Calculated properties

Task: estimate the HSE06 result for Zn on La's site in hexagonal La2O3 in P-3m1 (net spin 0 μB at charge -1 and 1 μB at charge -2) (remark: one charge is never the lowest (negative U); one vibration describes it poorly; the host also self-traps holes; such values missed their lab check).
Answer: emission width at 0 K (hole capture at charge -2) 0.45 eV

Task: estimate the harmonic transition-state theory on RPBE//rev-vdW-DF2 result for the reaction SiHBr3* → SiHBr2* + Br* on Si-terminated Mo3Si(110) (remark: it probably has a faster way to split; DFT didn't follow the whole path; the reactant is unbound in this method, so this means little).
Answer: log10 of the forward rate constant in s⁻¹ (200 °C) 13.0, log10 of the forward rate constant in s⁻¹ (300 °C) 13.1 and log10 of the forward rate constant in s⁻¹ (400 °C) 13.0

Q: What does HSE06 on r²SCAN geometries give for an O atom (bonded to 4 In; 3.42 Å from the defect) at an O vacancy holding two H (charge +2; as one H on metal and a hydroxyl; the missing O was bonded to 2 In and 2 Zn; nearest metals In at 1.9 Å, In at 2.1 Å, Zn at 2.4 Å, Zn at 3.1 Å and Ga at 3.6 Å) in InGaZnO$_{4}$ (amorphous, low density, 5.53 g/cm³) (remark: such values missed their lab check; a learned potential made the glass)?
A: The quadrupole coupling C_Q of ¹⁷O is 1.77 MHz.

Task: estimate the PBEsol on r²SCAN+rVV10 geometries result for a T-phase (P42/nmc) ZrO$_{2}$ (100) film with 8 layers of metal ions and vacuum on both sides (indexed using lattice constants 3.6 × 3.6 × 5.2 Å, O-to-N exchange, 1 × (3 O out, 2 N in) per face per lateral cell of 37 Å²) (remark: not checked against measurements; it may have no barrier to the lower form; rough, as the bare film leaves this phase; only metastable).
Answer: energy change from the bare film (per 3 O replaced by 2 N, taking up NH3 and giving off H2O, negative if favorable) 4.507 eV

Q: What does r²SCAN+rVV10 give for an unsupported (010) nanosheet comprising 6 cationic layers of orthorhombic Pca21-Hf$_{0.5}$Zr$_{0.5}$O$_{2}$ (polar c axis, alternating Hf and Zr planes, under +3% biaxial strain, clean surfaces) (remark: the same calculation in HSE06 missed its lab check; the k-mesh can miss a band edge)?
A: The ionisation energy (from the bulk band edge, mean of both faces) is 7.93 eV.

Q: What does PBEsol ΔSCF on r²SCAN+rVV10 geometries give for a C atom (in C2H5Cl3Mo; bonded to 2 H, C and Mo) of the adsorbed product of the step O-MoCl4* + BEt3 → O-MoEtCl3* + BEt2Cl (earlier: MoCl5 binds at O-H and loses Cl as HCl) on α-cristobalite SiO2(101) with 4.9 single silanols per nm² (coverage 0.61 per nm²) (remark: not checked against measurements; the product may have lower forms)?
A: The core-level C 1s binding-energy shift (relative to C bonded to 3 H and C in gaseous BEt3) is -0.46 eV.

Task: estimate the RPBE result for intergranular rhodium vacancy transport in CsCl-type RhAl along the Σ3 (111)[1$\bar{1}$0] symmetrical tilt boundary (remark: not checked against measurements).
Answer: segregation energy from the same defect in bulk RhAl (negative if bound) -0.15 eV

Task: estimate the CCSD(T)//ωB97X-D3(BJ) result for gaseous GeMeF3 (name: trifluoro(methyl)germane) (remark: not checked against measurements).
Answer: vertical ionization energy 13.31 eV, adiabatic ionization energy 12.04 eV, adiabatic electron affinity 0.25 eV and anion vertical detachment energy 2.70 eV

Q: What does r²SCAN on r²SCAN+rVV10 geometries give for the 6-cation-layer rutile (P42/mnm) SnO$_{2}$(100) slab in vacuum (2×1 supercell, 1 NH$_{3}$ adsorbed on each surface per 30 Å² cell) (remark: not checked against measurements)?
A: The surface energy (mean of both faces, relative to the crystal and free NH3 at 0 K) is 0.57 J/m², the energy relative to the bulk rutile (P42/mnm) phase and free NH3 at 0 K is 180.8 meV per cation and the energy change from the bare film (per NH3 taken up, negative if favorable) is -1.671 eV.

Task: estimate the r²SCAN + Boltzmann transport (3- and 4-phonon and isotope scattering) result for gallium antimonide-I (remark: only informally compared with measurements).
Answer: lattice thermal conductivity at 300 K (free paths limited by boundaries to 20 nm) 4.59 W/(m K), lattice thermal conductivity at 300 K (free paths limited by boundaries to 100 nm) 11.0 W/(m K) and lattice thermal conductivity at 300 K (free paths limited by boundaries to 1000 nm) 23.5 W/(m K)

Q: What does HSE06 ΔSCF on r²SCAN geometries give for interstitial N in 4H-SiC in P63mc (4H polytype, charge -1, atom: Si with 1 N at 1.63 Å and 3 C at 1.85 to 1.88 Å, 1.6 Å from the defect) (remark: such values missed their lab check; the frozen core may make Si's shifts 10 to 20% too large)?
A: The core-level Si 2p binding-energy shift (relative to the same site in the perfect crystal) is -1.01 eV and the core-level Si 2p binding-energy shift (relative to the mean over Si's sites in the perfect crystal) is -0.99 eV.

Q: What does rev-vdW-DF2 give for Al_3 on graphene (unreacted with the surface) (remark: the same calculation in r2SCAN+rVV10 missed its lab check)?
A: The energy of the heaped or upright form less the flat-lying form is -0.05 eV.

Task: estimate the PBEsol on r²SCAN geometries result for an extra Sn atom in organosilicate glass (SiCOH) with CH2 as a quarter of its bridges (charge +2, Fermi level at mid-gap, mean over cells' lowest sites) (remark: not checked against measurements; the glass is a bond-switching model).
Answer: solution energy (against bulk Sn) 3.88 eV and solution energy (against a free Sn atom) 0.31 eV

Q: What does optB88-vdW//r²SCAN+rVV10 give for the reaction [C2H5O]* + HfCl4 → Cl* + [C2H5O]HfCl3 at a full inhibitor layer of ethanol (bound by EtOH + OH* → C2H5O* + H2O; 5.9 per nm²) on amorphous HfO$_{2}$ surface bearing 6.7 OH groups per nm² (supercell area of 1.19 nm²) (remark: not checked against measurements; one patch of a glass that a learned potential made)?
A: The reaction energy (from the separated reactants to the separated products) is -0.24 eV.

Q: What does PBEsol give for the asymmetric 52.2° grain boundary (5 -11 3)/(-5 -9 7) (Σ31) in fcc Ir (remark: not checked against measurements)?
A: The grain boundary energy is 1.73 J/m².

Q: What does scalar-relativistic PBE0 give for a pair of neutral Ti and Y atoms in vacuum (lowest-energy state found, with respect to the isolated atoms) (remark: not checked against measurements)?
A: The interaction energy (2 Å apart) is -0.180 eV and the interaction energy (2.2 Å apart) is -0.700 eV.

Task: estimate the CCSD(T)//PBE0-D3(BJ) result for the gas-phase reaction ZnCl(NEt2) → ZnCl(NHEt) + C2H4 (remark: not checked against measurements).
Answer: activation enthalpy at 298 K (one step) 272.8 kJ/mol

Q: What does r²SCAN+rVV10 give for tricarbonyl(2,3-dimethylbutadiene)ruthenium adsorbed on a full inhibitor layer of bis(dimethylamino)dimethylsilane (bound by SiMe2(NMe2)2 → SiC4H12N* + C2H6N*; 1.1 per nm²), less one molecule per cell, on clean TiN (100) facet (supercell area of 1.78 nm²) (remark: not checked against measurements)?
A: The molecular adsorption energy (negative if bound) is -1.70 eV.

Q: What does ωB97M-V//ωB97X-D3(BJ) give for the gas-phase electron–RuI$_{3}$ collision process yielding the RuI$_{2}$⁺ fragment ion, a neutral I atom and 2 free electrons (remark: not checked against measurements; includes a large, rough spin-orbit shift; a ground state's spin is unsure)?
A: The thermochemical threshold energy at 0 K is 10.43 eV.

Q: What does r²SCAN+rVV10 give for perovskite SrTiO3 ((110) film at +2% biaxial strain, space group Cc) (remark: not checked against measurements)?
A: The strain energy relative to the stress-free cell is 45.3 meV per formula unit and the mean in-plane stress (positive if tensile) is 5.8 GPa.

Q: What does HSE06 on r²SCAN+rVV10 geometries give for the antipolar Pbca phase of Hf$_{0.5}$Zr$_{0.5}$O$_{2}$ with Y substituted on 6.25% of the cation sites and 1.56% of the O sites vacant for charge compensation (epitaxially strained to the (111) plane of the polar phase at -1% biaxial strain, in its own lowest-energy orientation, single Hf$_{15}$Zr$_{15}$Y$_{2}$O$_{63}$ SQS) (remark: not checked against measurements)?
A: The energy relative to the polar Pca21 film is -7.0 meV per formula unit.

Q: What does r²SCAN on r²SCAN+rVV10 geometries give for an (010)-oriented 180° domain boundary in polar orthorhombic Hf$_{0.964}$Y$_{0.018}$Nb$_{0.018}$O$_{2}$, space group Pca2_1 (wall type with switched tetragonal distortion and zero relative shift of the polar layers, equivalent locally to Pbca, one random distribution of the cations, 168 sites in the model) (remark: not checked against measurements)?
A: The wall energy is -19 mJ/m².

Task: estimate the LAK on r²SCAN geometries result for a Zn atom (neighbours O at 1.91, 1.94 and 1.96 Å; nearest metal Zn at 2.82 Å; 1.89 Å from the defect) at an O vacancy (charge +1; the missing O was bonded to 2 In and 2 Zn; nearest metals Zn at 1.8 Å, Zn at 1.9 Å, In at 2.2 Å, In at 2.6 Å and Ga at 3.3 Å) in amorphous indium gallium zinc oxide with an atomic ratio of In:Ga:Zn = 2:1:2 (remark: a learned potential made the glass; it may ionize in a larger cell; this form is never the stable one in HSE06).
Answer: net s spin on the atom (in its PAW sphere) 0.035 electrons, net p spin on the atom (in its PAW sphere) 0.043 electrons and net d spin on the atom (in its PAW sphere) 0.010 electrons

Q: What does optB88-vdW//r²SCAN+rVV10 give for tetrakis(dimethylamido)hafnium adsorbed on a full inhibitor layer of dichlorodimethylsilane (bound by SiMe2Cl2 + H* → SiC2H6Cl* + HCl; 2.6 per nm²) on a-Si$_{3}$N$_{4}$ surface bearing 4.3 NH$_{2}$ groups and 4.3 NH groups per nm² (supercell area of 1.16 nm²) (remark: not checked against measurements; one patch of a glass that a learned potential made; the slab has a lower form)?
A: The molecular adsorption energy (negative if bound) is -1.02 eV.

Task: estimate the harmonic transition-state theory on rev-vdW-DF2 result for the reaction Ni(iPr-amd)2* → Ni(iPr-amd)* + iPr-amd* on Al/Ni-terminated NiAl(110) (iPr-amd: N,N'-diisopropylacetamidinate) (remark: this method missed its lab check on barriers; the barrier may be far too high, as the path may not begin at the reactant's lowest pose; only an estimate, as no saddle converged).
Answer: log10 of the forward rate constant in s⁻¹ (200 °C) 3.4, log10 of the forward rate constant in s⁻¹ (300 °C) 5.1, log10 of the forward rate constant in s⁻¹ (400 °C) 6.4, log10 of the backward rate constant in s⁻¹ (300 °C, per site at unit coverages) -8.5 and log10 of the reaction probability per collision from the gas (300 °C) 0.0

Q: What does r²SCAN+rVV10 give for a surface Si atom (bonded to 3 Si, and to S of the adsorbate; 0.3 Å below the adsorbate-free surface's top heavy atom) beside reacted SOCl2 (split into OS (on Si) and 2 × Cl (on Si)) on clean Si(100)-p(2×2) with buckled dimers (coverage 0.85 × 10¹⁴ cm⁻²) (remark: other products may be lower)?
A: The shortest bond length Si-Si is 2.33 Å, the longest bond length Si-Si is 2.42 Å and the bond length Si-S (to the adsorbate) is 2.20 Å.

Q: What does rev-vdW-DF2 give for SiClN(CH$_{3}$)$_{2}$(ads) → N(CH$_{3}$)$_{2}$(ads) + SiCl(ads) on TaSi$_{2}$(10$\bar{1}$2) with Si termination?
A: The N-Si distance in the transition state (breaking bond) is 2.52 Å, the magnitude of the transition state's imaginary frequency (rigid slab) is 101 cm-1, the net Bader charge on the adsorbate in the transition state is -0.84 e and the zero-point correction to the forward barrier is -0.04 eV.

Task: estimate the LC-ωPBE-D3(BJ)/SMD//B3LYP-D4 result for the aqueous HF + H$_{3}$PO$_{4}$ etch step that breaks the Si-O bond of the SiO$_{2}$ model cluster Si(OSiH$_{3}$)(OH)$_{2}$-OSiH$_{3}$ (extra explicit H2O: 3, etchant: 1 mol/L, preassociated, mechanism: associative) (remark: this method missed its lab check; the change with temperature is unreliable).
Answer: log10 of the Eyring rate per bond in s⁻¹ (80 °C, 1 mol/L of preassociated etchant) 1.7 and log10 of the Eyring rate per bond in s⁻¹ (160 °C, 1 mol/L of preassociated etchant) 1.7

Q: What does B3LYP-D4/C-PCM give for the aqueous reaction between HF and Ge(OH)$_{3}$-H that breaks the Ge–H bond (associative pathway, 3 additional explicit waters, etchant concentration 1 mol/L) (remark: this method missed its lab check; ωB97M-V's barriers for Ge and SiGe are far above those from measured etch rates)?
A: The Gibbs energy rise at 25 °C (between the two points that set ωB97M-V's barrier) is 129.4 kJ/mol.

Task: estimate the BEEF-vdW on rev-vdW-DF2 geometries result for an ordered monolayer of the carboxylic acid C13H26O2 (R-COOH → RCOO* + ½ H2, R = dodecyl) on bare Au(111) (5.49 molecules per nm², 2 per cell) (remark: not checked against measurements; without the herringbone reconstruction).
Answer: reaction energy per molecule (from the uncoated surface and the gas, negative if favourable) 0.06 eV and work function of the uncoated surface 5.37 eV

Task: estimate the ωB97M-V//ωB97X-D3(BJ) result for the gas-phase ion-pair formation e⁻ + CH2=C=O → CH2C⁺ + O⁻ + e⁻ (parent molecule: ketene) (remark: not checked against measurements).
Answer: thermochemical threshold energy at 0 K 17.02 eV

Q: What does HSE06 give for Sn incorporated on the Ga sublattice (Sn$_{\mathrm{Ga}}$) in α-gallium oxide (charge state +1)?
A: The distance from Sn to O (the 3 nearest O) is 2.00 Å, the stretching force constant between Sn and O (the 3 nearest O) is 12.3 eV/Å², the distance from Sn to O (the 4th to 6th nearest O) is 2.09 Å and the stretching force constant between Sn and O (the 4th to 6th nearest O) is 6.5 eV/Å².